## Pd₅PtCu₄ (P4/mmm)
DFT-r2SCAN results
enthalpy of formation: -0.09 eV atom⁻¹

## FeP₄O₁₂ (P2₁)
r2SCAN+U results
enthalpy of formation: -2.12 eV atom⁻¹

## ScPdCuIn (F4̄3m)
DFT-r2SCAN results
enthalpy of formation: -0.60 eV atom⁻¹

## La₂Mg₅Ag₃ (Cmc2₁)
DFT-r2SCAN results
enthalpy of formation: -0.20 eV atom⁻¹